Simulation summary

hybrid DFT (HSE06) predicts that a (11-20) slab of Ga2 Pd1 Pt1 Zr2 (P-6m2, #187) (4.5 Å thick film) has a density of states within about 0.2 eV of the Fermi level of 0.723 states/eV per atom.
r2SCAN+D3(BJ)-ATM predicts that a (001) slab of Cu1 K1 S1 (Pnma, #62) (15.5 Å thick film) has an electron affinity of 2.13 eV.
DFT (LDA) gives a thin film exposing the (10-10) face of Ru5 W1 (approximately 8 Å in thickness, {11-20}-oriented in the parent hexagonal frame, iridium in place of the outermost ruthenium) a density of states within about 0.2 eV of the Fermi level of 1.089 states/eV per atom.
hybrid DFT (HSE06) predicts that Pb_Ag in Ag1 Cs1 S3 Te1 (P21/c, #14) (substitution level 1/4) (remark: doubtful: it includes the strain energy of another functional's geometry) has a substitution energy of 1.12 eV.
rVV10 gives neutral V_Pd (site 1 of 2) in Pd2 S1 Se1 Te2 (P21, #4) (calculated in a cell of 24 atoms) (remark: doubtful: it relaxed to a cell whose proportions differ from the given one's by over 8%) a density of states within about 0.4 eV of the Fermi level of 0.357 states/eV per atom.
OFR2 predicts that Cr3 Fe1 (R-3m, #166) has a theoretical band gap of 0.00 eV.
hybrid DFT (HSE06) gives Hf1 O2 Ti1 Zr2 (Pm, #6) a volume of 14.8 Å³ per atom.
DFT (PBEsol) predicts that neutral V_Pd (site 2 of 4) in Co2 Fe3 Ni3 Pd4 (Pmm2, #25) (calculated in a cell of 48 atoms) has a density of states within about 0.4 eV of the Fermi level of 0.826 states/eV per atom, a spin polarisation near the Fermi level of -54.94 %, a net spin moment of the cell of 61.65 μB and a largest spin moment on one atom of 3.097 μB.
hybrid DFT (HSE06) gives a (110) slab of Ag1 Pt1 Sc1 Zn1 (F-43m, #216) (9.0 Å thick film) (remark: doubtful) a density of states within about 0.2 eV of the Fermi level of 0.349 states/eV per atom.
PET-OMat-S (machine-learned potential) gives the (100) surface of MnPdNiGa (I-4m2) (7.6 Å film) a surface energy of 1.52 J/m².
r2SCAN+D3(BJ) gives neutral Ga_In (site 7 of 7) in Ga1 In7 S2 Se6 (P3m1, #156) (calculated in a cell of 48 atoms) a mean outward shift of the defect site's first shell of neighbours of -0.153 Å and a largest shift of a host atom of 0.182 Å.
DFT (LDA) gives Cu_Co (site 2 of 2) in Co4 Fe3 (R-3m, #166) (substitution level 1/16) a density of states within about 0.4 eV of the Fermi level of 1.078 states/eV per atom, a spin polarisation near the Fermi level of -62.62 %, a net spin moment of the cell of 56.5 μB and a largest spin moment on one atom of 2.608 μB.
DFT (PBEsol) predicts that Y4BSeS2 (Cmmm) has a longitudinal speed of sound in a polycrystal of 5.816 km/s, a transverse speed of sound in a polycrystal of 3.460 km/s and an elastic Debye temperature of 415.1 K.
DFT (r2SCAN) gives a neutral Pd vacancy (next to 2 In, 2 La and 8 Pd) in LaPd6In (P4/mmm) (32-atom cell, from the pure elements) a formation energy of 1.15 eV.
PET-MAD-S 1.6 (machine-learned potential) predicts that B_N in C1 N1 Zr6 (P-31c, #163) (substitution level 1/4) has a substitution energy of 3.39 eV.
rev-vdW-DF2 predicts that a neutral Si vacancy in Sc3Cu4Si2 (P-62m) (27-atom cell, from the pure elements) (remark: doubtful: it includes the strain energy of another functional's geometry) has a formation energy of 2.43 eV.